First-principles data

According to r2SCAN+rVV10, the etch step *Zn + *SH + HF(g) + HF(g) → *Zn-F + HF(g) + H2S(g) (HF turning SH into H2S, with a second HF as the proton's relay) on (110) surface of zinc-blende ZnS with a H2S coverage of one per top Zn, one third of it dissociated into SH and H (1.22 nm² surface cell) (remark: the reference surface relaxed to a lower form; the saddle covers only part of the step) has a Bader charge of the reacting S atom at the transition state of -0.19 e.